Computed values

Ba2Pd6AlSb (R-3m) | SevenNet-0 (machine-learned potential) | minimum optical phonon frequency ω_min at the Γ point (imaginary modes negative): 32.78 cm^-1
ordered Sc2S2.5Se0.5 (C2/m, #12) | GGA-PBEsol | minimum optical phonon frequency ω_min at the Γ point (imaginary modes negative): 84.92 cm^-1
ordered Mg0.4Hg0.2Zn0.4Se (I-4m2, #119) | GGA-PBEsol | minimum optical phonon frequency ω_min at the Γ point (imaginary modes negative): 28.02 cm^-1
cobalt pyrovanadate (C2/m, #12) | MACE-MPA-0 (machine-learned potential) | minimum optical phonon frequency ω_min at the Γ point (imaginary modes negative): 53.90 cm^-1